Computed values

According to r2SCAN, ordered Cs0.25Rb0.25Li0.5Br in Imm2, #44 has a G_VRH of 7.53 GPa, a Young's modulus (Voigt–Reuss–Hill average) of 19.59 GPa, a highest phonon frequency at q = 0 for the cell used in the calculation of 368.6 cm-1, an enthalpy of mixing ΔH_mix from the Immm end members RbLiBr2 and CsLiBr2 of 3.352 meV/atom, a ν_H of 0.300 and a speed of sound (longitudinal, polycrystalline) of 2.764 km s⁻¹.
According to HSE06, W2Al5 in P4/mbm has a DOS near E_F (about ±0.4 eV) of 0.351 states/eV per atom.
According to HSE06, W5Nb2Ta in I4/mmm, #139 has a DOS near E_F (about ±0.4 eV) of 0.464 states/eV per atom.
According to PBEsol, Al2AuPtLa in P4/nmm, #129 (remark: without LO-TO splitting) has a highest Γ-point phonon frequency of 326 cm-1.
According to PBEsol, Ti2ZrN4 in Cmcm, #63 has a DOS near E_F (about ±0.4 eV) of 0.103 states/eV per atom.
According to PET-MAD-S 1.6 (machine-learned potential), Pd12W in Im-3, #204 has a formation energy per atom of -0.05 eV/atom.
At the LDA level, a neutral copper interstitial (Cu_{i}) in Cu2NiMg4 in R-3m, #166 (28-atom host supercell) shows a DOS near E_F (about ±0.4 eV) of 0.365 states/eV per atom.
According to PBEsol, molybdenum at the titanium position (Mo_{Ti}) in ordered TiIn0.5Al0.5 in P4/mmm, #123 (1/16 substitution) has a ΔE_sub of 0.71 eV.
According to HSE06, β-cobalt pyroarsenate has a minimum distance between any two atoms of 1.671 Å.
According to PBEsol, a neutral Zr vacancy in Zr2TiAu in P4/mmm (32-atom cell, from the pure elements) has a defect formation enthalpy ΔH_f of 2.42 eV.
According to PBEsol, Ni3PtFe4 in Pmma, #51 has a DOS near E_F (about ±0.4 eV) of 0.898 states/eV per atom, a spin polarization P close to the Fermi level of -26.28 % and a max. atomic spin moment m_s of 2.646 Bohr magnetons.
According to BEEF-vdW, the (10-10) surface of Zr3RhPd2Al3 in P-62m (12.4 Å film) has a DOS near E_F (about ±0.2 eV) of 0.796 states/eV per atom.
According to MS1, Ag6Pt5(100) in C2/m, #12 (9.1 Å thick) has an electron work function of 5.27 eV.
According to HSE06, Mo7CuN8 in P3m1, #156 (distant pair) (remark: doubtful: it includes the strain energy of another functional's geometry) has a pair interaction energy E_int (negative values indicate attraction) of 0.118 eV.
At the r2SCAN level, a neutral ruthenium-on-gallium antisite defect (Ru_{Ga}) (5-fold site) in Ga2NiRuLa in P4/nmm, #129 (30-atom host supercell) shows a mean outward NN displacement Δr around the defect of -0.088 Å and a maximum host-atom displacement of 0.169 Å.
At the PBEsol+DMFT level, gold at the aluminum position (Au_{Al}) (next to 10 Al and 2 Mo) in Al5Mo in C2/c, #15 (1/30 substitution) shows a maximum PM-phase persistent d-shell moment of 0.086 Bohr magnetons and a maximum equal-time d-shell moment of 1.726 Bohr magnetons.
According to HSE06, barium zincate in P3_121, #152 has a computed electronic band gap of 3.98 eV.
According to r2SCAN+rVV10, a neutral tungsten-on-titanium antisite defect (W_{Ti}) (14-fold site) in WTi3 in Cmcm, #63 (32-atom supercell, W-rich conditions) has a defect formation enthalpy ΔH_f of 0.27 eV.
According to PBEsol, Cr2W in Fd-3m, #227 has a lattice constant a of 6.733 Å.
According to PBEsol, CuAu3 in I4/mmm, #139 has a formation energy per atom of -0.02 eV/atom. As measured, CuAu3 (phase not stated) has a formation enthalpy of -16.1 kJ/mol (298 K).
At the PBEsol level, a neutral In vacancy in ScPd2In2 in P-3m1 (30-atom cell) shows a DOS near E_F (about ±0.4 eV) of 0.439 states/eV per atom.
At the r2SCAN+D3(BJ) level, a 2D sheet of ordered GaSe0.5S0.5 in R3m, #160 (3-layer) shows an average nearest-neighbor distance of 2.393 Å, a thickness between the outermost atoms of 20.53 Å and a mean interlayer distance of 7.933 Å.
According to SevenNet-0 (machine-learned potential), the (101) surface of Zr5MnSb2 in I4/mcm (12.2 Å film) has a surface energy per unit area of 1.29 J/m².
According to r2SCAN, a neutral aluminum-on-cobalt antisite defect (Al_{Co}) (next to 8 Co and 4 Nb) in AlCo5NbTi in P4/mmm, #123 (32-atom host supercell) has a DOS near E_F (about ±0.4 eV) of 0.506 states/eV per atom, a spin polarization P close to the Fermi level of 8.60 %, a total magnetization of the cell of 3.223 Bohr magnetons and a max. atomic spin moment m_s of 1.452 Bohr magnetons.